Computed values

Compound	Space group	System	Functional	Remark	Result	measured
TaFeGa5	P4/mmm	-2.25% biaxial strain in the (001) plane	LDA	-	energy relative to the unstrained cell 9.451 meV/atom; mean in-plane stress, positive in tension -4.944 GPa	-
ZnPbTi4N2	P-6m2	-	PET-OMat-S (machine-learned potential)	doubtful: it includes the strain energy of another functional's geometry	formation energy -0.98 eV/atom	-
Hf5Ag3	P4/mmm	on the lattice of Hf5Zn3	PBEsol	-	density of states within about 0.2 eV of the Fermi level 0.681 states/eV per atom	-
low quartz (SiO2)	-	-	HLE17	-	calculated band gap 7.15 eV	band gap = 9.0 eV (quartz, approximate)
ordered AlAs0.8Sb0.2	I-4	-	HSE06	-	bulk modulus 72 GPa	-
WOs3P6Sb2	Cm	-	r2SCAN	-	volume 16.5 Å³/atom	-
C22Br14	C2/m	-	r2SCAN+D3(BJ)	-	hole mass (harmonic mean over directions) 2.071 m_e	-
CsMg3CdP3	Pmm2	on the lattice of CsMg3CdAs3	r2SCAN	doubtful	hole mass (harmonic mean over directions) 1.178 m_e	-
InGaSeTe	P-6m2	-	B3LYP	-	calculated smallest direct gap 0.897 eV	-
SiCl4	I-43m	at 0.5 GPa	PBEsol+D3(BJ)	-	hole mass (harmonic mean over directions) 2.219 m_e	-
HfTe	P4/nmm	+2.4% biaxial strain in the (001) plane	r2SCAN+D3(BJ)	-	strain normal to the (001) plane -2.697 %	-
CdS	R3m	-3% uniaxial strain along [1-100]	PBEsol	-	hole mass (harmonic mean over directions) 0.315 m_e; energy relative to the unstrained cell 3.572 meV/atom; uniaxial stress, positive in tension -1.395 GPa	unstrained CdS (wurtzite, zincblende): hole mass = 0.8 m_e (300 K)